DFT results

## initially bare W(110), after adsorbing 7.1 N per nm², reaction N(g) → N(surface), 0.85 nm² cell
r2SCAN+rVV10 results
remark: this method missed its lab check
average reaction energy from zero to this coverage: -6.82 eV

## H-terminated Ge(110) (one H per top Ge) with 1.5 O per nm² adsorbed, reaction H2O(g) → O(surface) + H2(g), 1.36 nm² surface cell
rev-vdW-DF2//r2SCAN+rVV10 results
remark: r2SCAN+rVV10 missed its lab check on metals
average reaction energy from zero to this coverage: -0.19 eV

## GaN(10-10) terminated by one OH per top Ga and one H per top N, after OH→Cl substitution of 1.0 per nm², reaction OH(surface) + 1/2 Cl2(g) → Cl(surface) + 1/2 O2(g) + 1/2 H2(g), 0.99 nm² surface cell
r2SCAN+rVV10 results
remark: not checked against measurements
average reaction energy from zero to this coverage: 0.95 eV

## H adsorbed on clean Ag(111), coverage 27.8 nm⁻², reaction H(g) → H(surface), 0.86 nm² surface cell
r2SCAN+rVV10 results
remark: this method missed its lab check; a rebuilt layer, which a real surface needn't reach
average reaction energy from zero to this coverage: -2.00 eV

## GeO2(110) (rutile, initially clean) following 1:2 O-to-F exchange of 5.6 O/nm², reaction O(surface) + F2(g) → 2 F(surface) + 1/2 O2(g), 1.07 nm² surface cell
HSE06//r2SCAN+rVV10 results
remark: not checked against measurements; sensitive to the slab's thickness
average reaction energy from zero to this coverage: -4.16 eV

## F adsorbed on clean Cu(100), coverage 7.9 nm⁻², reaction F(g) → F(surface), 1.01 nm² surface cell
RPBE//r2SCAN+rVV10 results
remark: r2SCAN+rVV10 missed its lab check
average reaction energy from zero to this coverage: -3.55 eV

## bare GaAs(110) following fluorine adsorption, 5.9 × 10¹⁴ cm⁻² F added, reaction HF(g) → F(surface) + 1/2 H2(g), 1.35 nm² surface cell
HSE06//r2SCAN+rVV10 results
remark: r2SCAN+rVV10 missed its lab check on metals; a rebuilt layer, which a real surface needn't reach
average reaction energy from zero to this coverage: -0.55 eV

## Br-terminated Si(100)-(2×1), one Br per dimer atom, after substituting F for 1.7 Br per nm², reaction Br(surface) + 1/2 F2(g) → F(surface) + 1/2 Br2(g), 1.18 nm² surface cell
rev-vdW-DF2//r2SCAN+rVV10 results
remark: r2SCAN+rVV10 missed its lab check on metals
average reaction energy from zero to this coverage: -2.41 eV

## H adsorbed on clean Rh(100), coverage 27.9 nm⁻², reaction 1/2 H2(g) → H(surface), 1.15 nm² surface cell
RPBE//r2SCAN+rVV10 results
remark: r2SCAN+rVV10 missed its lab check; r2SCAN+rVV10's magnetism here may be an artefact
average reaction energy from zero to this coverage: -0.19 eV
mean reaction energy between 20.9 nm⁻² and this coverage: 0.02 eV

## O adsorbed on clean Ir(100), coverage 13.6 nm⁻², reaction H2O(g) → O(surface) + H2(g), 1.18 nm² surface cell
r2SCAN+rVV10 results
remark: this method missed its lab check
average reaction energy from zero to this coverage: 0.71 eV

## originally adsorbate-free β-Si3N4(10-10) following uptake of 4.5 H atoms nm⁻², reaction H(g) → H(surface), 1.32 nm² surface cell
HSE06//r2SCAN+rVV10 results
remark: not checked against measurements; a rebuilt layer, which a real surface needn't reach
average reaction energy from zero to this coverage: -3.99 eV

## initially bare Ru(10-10), after adsorbing 26.2 F per nm², reaction 1/2 F2(g) → F(surface), 0.92 nm² cell
r2SCAN+rVV10 results
remark: this method missed its lab check; a rebuilt layer, which a real surface needn't reach; its electronic state is in doubt; r2SCAN+rVV10's magnetism here may be an artefact
average reaction energy from zero to this coverage: -2.70 eV
mean reaction energy between 17.4 nm⁻² and this coverage: -2.09 eV

## rearranged OH-bearing amorphous Al2O3 slab with 1.8 F atoms per nm² in place of OH, reaction OH(surface) + HF(g) → F(surface) + H2O(g), 1.11 nm² surface cell
HSE06//r2SCAN+rVV10 results
remark: not checked against measurements; a lower structure may exist; one patch of a glass that a learned potential made
mean reaction energy between 0.9 nm⁻² and this coverage: -0.24 eV

## S-adsorbed NiSi(010) (7.1 atoms/nm² on the bare surface, Pnma setting with b shortest), reaction S(g) → S(surface), 1.13 nm² surface cell
RPBE//r2SCAN+rVV10 results
remark: not checked against measurements; a rebuilt layer, which a real surface needn't reach; the starting surface has a lower form
average reaction energy from zero to this coverage: -4.20 eV

## rearranged form of bare C54-TiSi2(001), after adsorbing 5.1 N per nm², reaction 1/2 N2(g) → N(surface), 1.57 nm² surface cell
r2SCAN+rVV10 results
remark: not checked against measurements; a rebuilt layer, which a real surface needn't reach
average reaction energy from zero to this coverage: -1.69 eV
mean reaction energy between 3.8 nm⁻² and this coverage: -1.60 eV